Simulation summary

At the r²SCAN+U level, monoclinic MnSbPoO6 [Cc] shows a m*h (8° off [10−1]) of 1.9 mₑ, a hole eff. mass (b direction) of 3.4 mₑ and a m*h (25° off [101]) of 3.9 mₑ. According to DFT-r2SCAN, trigonal PaMnTlO6 [P312] has an in-plane (ab) hole effective mass of 7.4 mₑ and a mh* along c of 2.5 mₑ. At the r²SCAN+rVV10 level, orthorhombic Cs2H2Cl3F [Fmm2] shows a hole eff. mass (b direction) of 0.66 mₑ, an effective hole mass parallel to a of 7.8 mₑ and a mh* along c of 24 mₑ. At the r²SCAN+U level, ZnV3O7 [Pnma] shows a hole eff. mass (b direction) of 15 mₑ and a mh* along c of 24 mₑ. According to DFT-r2SCAN, orthorhombic InCu3O6 [Cmmm] has an effective hole mass parallel to a of 1.6 mₑ, a mh* along c of 1.6 mₑ and a hole eff. mass (b direction) of 7.1 mₑ. According to r²SCAN+rVV10, monoclinic InSeS [P21/c] has a hole effective mass mh* at 23° from [100] of 0.41 mₑ, a m*h (15° off [101]) of 3.5 mₑ and a hole eff. mass (b direction) of 7.5 mₑ. According to DFT-r2SCAN, monoclinic RhLa2SrO6 [P21/c] has a hole eff. mass (b direction) of 2.2 mₑ, a valence-band hole effective mass at an angle of 3° to c of 2.4 mₑ and a valence-band hole effective mass at an angle of 3° to the reciprocal axis a* of 4.4 mₑ. At the r²SCAN+rVV10 level, monoclinic C6H13NO4 [P2/c] shows a mh* along c of 0.73 mₑ and a hole eff. mass (b direction) of 31 mₑ. At the r²SCAN+rVV10 level, monoclinic C12H18CuN4O4 [P21] shows an effective hole mass parallel to a of 45 mₑ. At the DFT-r2SCAN level, monoclinic ErDy2Li3S6 [C2/m] shows an out-of-plane hole effective mass (⊥ ab) of 0.45 mₑ, an effective hole mass parallel to a of 2.2 mₑ and a hole eff. mass (b direction) of 2.2 mₑ. According to DFT-r2SCAN, tetragonal Zn2GdLaAs2O2 [P4mm] has an in-plane (ab) hole effective mass of 0.30 mₑ and a mh* along c of 1.9 mₑ. At the DFT-r2SCAN level, orthorhombic BiGd3O7 [Cmcm] shows an effective hole mass parallel to a of 0.95 mₑ, a hole eff. mass (b direction) of 3.8 mₑ and a mh* along c of 7.4 mₑ. At the r²SCAN+rVV10 level, hexagonal FrAs4O6At [P6/mmm] shows an in-plane (ab) hole effective mass of 0.60 mₑ. At the r²SCAN+U level, Ruddlesden–Popper Fe2Tb2SrO7 shows an in-plane (ab) hole effective mass of 0.92 mₑ. According to r²SCAN+U, triclinic KFe(HSO4)(SO4)·2H2O [P1] has an effective hole mass parallel to a of 10 mₑ. According to DFT-r2SCAN, triclinic Y12Ge5S28 [P1] has a hole effective mass mh* at 2° from [100] of 1.5 mₑ, a m*h (10° off [1−1−1]) of 20 mₑ and a m*h (10° off [01−1]) of 42 mₑ. At the r²SCAN+rVV10 level, Mg2Al2Te2S3 [P-3m1] shows an in-plane (ab) hole effective mass of 0.55 mₑ and a mh* along c of 6.9 mₑ. According to DFT-r2SCAN, rhombohedral Np3Tl2KO12 [R-3m] has an in-plane (ab) hole effective mass of 1.9 mₑ and a mh* along c of 2.0 mₑ. According to DFT-r2SCAN, monoclinic ErSO5H [P21/c] has a hole effective mass mh* at 7° from [100] of 5.8 mₑ, a hole eff. mass (b direction) of 6.7 mₑ and a valence-band hole effective mass at an angle of 7° to the reciprocal axis c* of 14 mₑ. At the r²SCAN+U+rVV10 level, monoclinic MoKCl6 [Cm] shows a hole eff. mass (b direction) of 16 mₑ and a hole effective mass mh* at 2° from [100] of 26 mₑ. According to DFT-r2SCAN, tetragonal Sc2TeO6 [P42/mnm] has an in-plane (ab) hole effective mass of 1.9 mₑ and a mh* along c of 2.1 mₑ. According to DFT-r2SCAN, Hf2ON2 [P1] has a m*h (18° off [1−10]) of 1.0 mₑ, a valence-band hole effective mass at an angle of 18° to the reciprocal axis c* of 1.4 mₑ and a m*h (2° off [110]) of 7.6 mₑ. According to r²SCAN+U, triclinic SrMnP2O8 [P-1] has a hole effective mass mh* at 2° from [100] of 1.6 mₑ and a valence-band hole effective mass at an angle of 10° to c of 29 mₑ. At the DFT-r2SCAN level, orthorhombic TeO2 [Ima2] shows an effective hole mass parallel to a of 1.4 mₑ, a mh* along c of 2.0 mₑ and a hole eff. mass (b direction) of 9.3 mₑ. According to DFT-r2SCAN, Mg2SnTa2O8 [C2/c] has a valence-band hole effective mass at an angle of 11° to c of 3.5 mₑ, a valence-band hole effective mass at an angle of 11° to the reciprocal axis a* of 7.4 mₑ and a hole eff. mass (b direction) of 14 mₑ. According to DFT-r2SCAN, tetragonal ZnAg2O4 [I41/a] has an in-plane (ab) hole effective mass of 2.0 mₑ and a mh* along c of 10 mₑ. At the DFT-r2SCAN level, monoclinic HgLi2P4O12 [P21/c] shows a hole eff. mass (b direction) of 11 mₑ, a m*h (20° off [101]) of 14 mₑ and a m*h (20° off [10−1]) of 18 mₑ. According to DFT-r2SCAN, Ca2YSbO6 [Pc] has a valence-band hole effective mass at an angle of 14° to the reciprocal axis c* of 3.2 mₑ, a hole eff. mass (b direction) of 6.8 mₑ and a hole effective mass mh* at 14° from [100] of 7.3 mₑ. At the DFT-r2SCAN level, CuF3 [P6322] shows an in-plane (ab) hole effective mass of 3.0 mₑ and a mh* along c of 3.1 mₑ. According to r²SCAN+rVV10, tetragonal AlPS4 [P-42c] has an in-plane (ab) hole effective mass of 2.1 mₑ and a mh* along c of 1.1 mₑ. At the r²SCAN+U+rVV10 level, CsTi2Cl7 [P21/m] shows a hole eff. mass (b direction) of 46 mₑ. According to DFT-r2SCAN, rhombohedral HgBa2O3 [R-3m] has an in-plane (ab) hole effective mass of 3.4 mₑ and a mh* along c of 3.5 mₑ.